Computed values

Task: estimate the r²SCAN result for a neutral V$_{\mathrm{Cu}}$ center (site 2 of 3) in monoclinic Na$_8$Cu$_5$O$_{10}$ [Cm] (46-atom cell).
Answer: density of states within about 0.4 eV of the Fermi energy 0.190 states/eV per atom, spin polarisation near the Fermi level 69.24 %, total spin moment m$_s$ of the cell 3 μB and largest on-site spin moment 0.415 μB

Task: estimate the DFT-LDA result for a Bi$_{\mathrm{Sn}}$ center in a sheet of Sn$_2$GeS$_2$Se$_4$ (25% Bi) (remark: doubtful).
Answer: total spin moment m$_s$ of the cell 0.000 μB and largest on-site spin moment 0.000 μB

Task: estimate the MACE-MPA-0 (machine-learned potential) result for orthorhombic Ca$_2$MgO$_3$ [Immm].
Answer: E$_f$ -2.92 eV atom⁻¹

Task: estimate the r2SCAN+D3(BJ)-ATM+SOC result for Li substituting for Au in Nb3Au2 [I4/mmm] (1 in 10).
Answer: density of states within about 0.4 eV of the Fermi energy 0.614 states/eV per atom

Task: estimate the r²SCAN result for the (11-20) surface of BaCeN2 [P63/mmc] (3.6 Å film).
Answer: electron affinity (EA) 1.06 eV

Task: estimate the r²SCAN result for a P$_{\mathrm{N}}$ center (next to 5 Ta) in trigonal Ta$_5$MoN$_6$ [P31m] (1 in 18).
Answer: density of states within about 0.4 eV of the Fermi energy 0.292 states/eV per atom

Q: What does GGA-PBEsol give for TaRuCu2 [I4/mmm]?
A: The elastic Debye temperature θ$_D$ is 347.0 K.

Task: estimate the r2SCAN+SOC result for a Bi$_{\mathrm{Si}}$ center in tetragonal Nb$_3$Si$_2$ [P4/mbm] (1 in 12).
Answer: substitution energy E$_{sub}$ 3.98 eV

Q: What does HSE give for the (001) face of celestine (SrSO$_4$) [Pnma] (6.9 Å film)?
A: The calculated bandgap is 6.83 eV.

Task: estimate the r2SCAN+rVV10 result for Ta3V8Au [P3m1].
Answer: E$_f$ -0.05 eV atom⁻¹

Task: estimate the HSE result for a Sn$_{\mathrm{Zr}}$ center in trigonal Y$_3$Zr$_2$N$_4$ [P$\bar{3}$m1] (1 in 8).
Answer: substitution energy E$_{sub}$ 6.36 eV

Q: What does rev-vdW-DF2 give for the (010) face of orthorhombic RbSnCl$_3$ [Amm2] (11.4 Å film) (remark: doubtful: the cells may differ in a second way, such as a distortion that only some of them made, so their differences needn't come from the stated change)?
A: The ionisation energy is 5.64 eV.

Task: estimate the HSE12s result for tetragonal Ca$_3$Cu$_2$O$_4$Br$_2$ [I4/mmm].
Answer: calculated bandgap 0.00 eV

Q: What does GGA-PBEsol give for a Pb$_{\mathrm{Pt}}$ center in A15 V$_3$Pt [Pm$\bar{3}$n] (1 in 8)?
A: The density of states within about 0.4 eV of the Fermi energy is 1.183 states/eV per atom.

Q: What does r2SCAN+D3(BJ) give for a neutral Cu$_{\mathrm{i}}$ center in monoclinic K$_2$YSbS$_4$ [P2/m] (32-atom cell, from the pure elements)?
A: The E$_f$ is 1.48 eV.

Q: What does r2SCAN+D3(BJ) give for a nanosheet of monoclinic Sb$_6$STe$_8$ [Cm] (1 layer) (remark: doubtful)?
A: The ionisation energy is 5.31 eV.